## Co in Fm-3m, tin as a solute on the (111) face, unreconstructed, with the B step (close-packed, with a triangular microfacet), on the vicinal (332) surface with terraces 11.3 Å wide, one Sn per 7.3 Å of step, with Sn as an adatom on the terrace, in an fcc hollow
PBEsol results
remark: converged only to about 0.04 eV
change in work function (Φ − Φ_clean): -0.33 eV

## NiAl in Pm-3m, adsorbed atomic C on the (110) surface, unreconstructed, with the step along [1-11], on the vicinal (5 4 -1) surface with terraces 10.5 Å wide, one C per 9.9 Å of step, with C at the step, bonded to 1 Ni of the step's foot, 1 Ni of the terrace, 1 Al of the terrace and 1 Al of the step's foot
PBEsol results
remark: converged only to about 0.04 eV
change in work function (Φ − Φ_clean): -0.02 eV

## Cu in Fm-3m, palladium as a solute on the (111) face, unreconstructed, with the A step (close-packed, with a square microfacet), on the vicinal (557) surface with terraces 12.4 Å wide, one Pd per 7.6 Å of step, with Pd in place of a top-layer Cu atom in the terrace's middle
PBEsol results
remark: converged only to about 0.04 eV
change in work function (Φ − Φ_clean): 0.06 eV